compound	case	functional	remark	result
(010) 180° domain wall in orthorhombic Pca21 ZrO2	Pbca-type wall configuration (polar layers in register, tetragonal pattern reversed) at a biaxial strain of -1% across the polar axis	HSE06 on r2SCAN+rVV10 geometries	not checked against measurements	σDW -25 mJ/m²
(010) 180° domain wall in orthorhombic Pca21 Hf0.964Si0.036O2	tetragonal distortion pattern reversed across the wall, polar layers aligned, Pbca-like at the wall, single random configuration of 168 sites	r2SCAN on r2SCAN+rVV10 geometries	not checked against measurements; a lower form on the path isn't counted	σDW -3 mJ/m²
(011) head-to-tail 90° domain wall in ferroelectric orthorhombic Hf0.5Zr0.5O2 (Pca21)	a twin that exchanges b and c, by the operation (a,c,b), cations ordered in planes that alternate along a	LDA on r2SCAN+rVV10 geometries	not checked against measurements	σDW 296.4 mJ/m²; barrier for the whole wall to move one step, with oxygen staying in its cation tetrahedron 19.5 mJ/m²
(010) 180° domain wall in orthorhombic Pca21 Hf0.375Zr0.625O2	tetragonal distortion pattern reversed across the wall, polar layers aligned, Pbca-like at the wall, single random configuration of 168 sites	PBEsol on r2SCAN+rVV10 geometries	not checked against measurements	σDW -22 mJ/m²